{"compound": "hydroxylated α-Al2O3(0001) surface with 15.3 bridging OH groups per nm²", "system": "surface O atom (bonded to 2 Al, and to W of the adsorbate; accepting an H bond from O; level with the adsorbate-free surface's top heavy atom) beside the adsorbed product of the step O-H* + W(NtBu)2(NMe2)2 → O-W(NtBu)2(NMe2)* + HNMe2, coverage 0.73 × 10¹⁴ cm⁻²", "method": "PBEsol ΔSCF on r2SCAN+rVV10 geometries", "remark": "its lab check passed, but had no case like this; the product may have lower forms", "O 1s binding energy (referenced to the vacuum level of the adsorbate-free surface, calibrated to one measured line) [eV]": 533.76, "O 1s binding energy shift relative to the substrate peak [eV]": -0.58}
{"compound": "oxidation of the Si-H bond of Si(GeH3)3-H (SiGe cluster model) by H2O2(aq) with F⁻(aq)", "system": "+3 explicit H2O, [etchant] = 1 mol/L, preassociated, alternative to the lowest path, stepwise oxidation", "method": "LC-ωPBE-D3(BJ)/SMD//B3LYP-D4", "remark": "this method missed its lab check", "Gibbs free energy of activation ΔG‡ at 25 °C for the greatest climb from the reactants or any previously reached minimum [kJ/mol]": 158.2}
{"compound": "CuAu-I ordered In0.5Ga0.5As", "space_group": "P-4m2, #115", "system": "vanadium in an interstitial position, alloy with ordered site occupancies, in the most stable geometry found along its diffusion pathway", "method": "r2SCAN", "remark": "not checked against measurements", "ΔV_rel (q = +2, E_F = E_V) [Å³]": 12.4, "relaxation volume in charge state +2 with the Fermi level at the conduction band minimum [Å³]": 43.2}
{"compound": "aqueous conversion of [Sn(C6H5O2)(H2O)2]⁺ (distorted seesaw, singlet, ligand bound by 1 phenolic O and 1 phenolic OH, protonated at coordinated phenolic O) to [Sn(C6H5O2)(H2O)]⁺ (trigonal pyramidal, singlet, ligand bound by 1 phenolic O and 1 phenolic OH, protonated at coordinated phenolic O)", "system": "balanced by liquid water; ligand, in any protonation state: catecholate", "method": "PBE0-D3(BJ)/SMD//B3LYP-D4 with no outer waters", "remark": "not checked against measurements", "ΔG°(25 °C) [kJ/mol]": 11.7}
{"compound": "HfZrO4", "space_group": "Pc", "system": "Ta on Hf's site next to interstitial H, net spin 0 μB at charge +2 and 1 μB at charge +1", "method": "HSE06 + one-dimensional multiphonon theory", "remark": "one charge is never the lowest (negative U); the pair isn't bound at some charges; from an extrapolated curve; near or past the s-wave limit, so it only shows fast capture; such values missed their lab check badly, and real capture can be far faster", "direct MPE electron capture cross section at 300 K (initial charge +2) [cm²]": 7.4e-14, "direct MPE electron capture cross section at 150 K (initial charge +2) [cm²]": 1.4e-13, "direct MPE electron capture cross section at 450 K (initial charge +2) [cm²]": 5.4e-14, "direct multiphonon rate coefficient for electron capture at T = 300 K into the defect with initial charge q = +2 [cm³/s]": 6.5e-07, "E_a of the electron capture cross section around 300 K, defect initially in charge state +2 [eV]": -0.02}
{"compound": "atomic F adsorbate on the Rh(100) slab", "system": "F coverage 5.2 atoms/nm² (3 per cell), most weakly bound adatom at its most stable site, the rest staying adsorbed", "method": "rev-vdW-DF2", "maximum displacement of a substrate atom due to all F atoms in the supercell [Å]": 0.07, "F-induced host strain energy (supercell total for all F atoms) [eV]": 0.16}
{"compound": "intact Si–Si bond near the interface between SiO2 and relaxed Si0.25Ge0.75(001)", "system": "0.7 Å into the Si0.25Ge0.75 from interface 2, total charge 0, reaction: Si-Si + NH3 → Si-NH2 + H-Si", "method": "HISS", "remark": "one path at one site in one model; an end point may not be fully relaxed; the path dips below its start; not checked against measurements", "energy change from the isolated neutral site and gaseous NH3 to the initial state [eV]": 0.66}
{"compound": "wurtzite GaN", "space_group": "P63mc", "system": "Si on N's site, neutral, 1 unpaired electron, 1e20 defects/cm³", "method": "r2SCAN + T-matrix and Boltzmann transport", "remark": "this method missed its lab check; leaves out scattering by the defect's spin or reorientation; the change in the bonds probably reaches beyond the atoms calculated", "lattice thermal conductivity perpendicular to the c axis at 300 K [W/m·K]": 74.4, "lattice thermal conductivity along the c axis at 300 K [W/m·K]": 84.7}
{"compound": "unsupported 6-cation-layer ZrO2 (101) slab cleaved from the tetragonal P42/nmc phase", "system": "bare slab with 1 Ca replacing Zr in the second cation layer and 1 oxygen vacancy per 45 Å² in-plane cell, indices in the 3.6 × 3.6 × 5.2 Å basis", "method": "r2SCAN+rVV10", "remark": "not checked against measurements", "mean bond-vector displacement upon doping in cation plane 1 from the face nearest the dopants [Å]": 0.53, "mean bond-vector displacement upon doping in cation plane 2 from the face nearest the dopants [Å]": 0.35, "mean bond-vector displacement upon doping in cation plane 3 from the face nearest the dopants [Å]": 0.12, "mean bond-vector displacement upon doping in cation plane 4 from the face nearest the dopants [Å]": 0.04, "mean bond-vector displacement upon doping in cation plane 5 from the face nearest the dopants [Å]": 0.01, "mean bond-vector displacement upon doping in cation plane 6 from the face nearest the dopants [Å]": 0.01}
{"compound": "3C-SiC", "system": "substitutional gold impurity at the silicon site, 3C polytype, charge +1, spin 1, about C1 symmetry, nucleus: C with 4 Si at 1.88 to 1.89 Å, 6.38 Å from the atom with the most spin", "method": "r2SCAN on HSE06 geometries", "remark": "the ground state is unsure", "net unpaired spin inside the atomic Voronoi polyhedron [electrons]": 0.031}
{"compound": "regular Si-Si bond with added F near the interface of SiO2 on Si0.75Ge0.25(001) strained to Si", "system": "at a depth of 1.5 Å in the Si0.75Ge0.25 from interface 1", "method": "HSE06", "remark": "one site in one model; the passivant doesn't stay bonded at the defect; the defect moves or rebonds away from this site; not checked against measurements", "binding energy (BE) relative to gas-phase atomic F (E_F − E_VBM = 0 in Si0.75Ge0.25, positive means bound) [eV]": 4.37}
{"compound": "anatase-type TiO2 doped with 1 Ti-site Sc and 1 O-site Cl per 16 formula units", "system": "lowest-energy configuration found, zero stress, space group Pm", "method": "r2SCAN+rVV10", "remark": "not checked against measurements", "VBM O fraction": 0.94, "titanium character of the conduction-band-edge states": 0.97}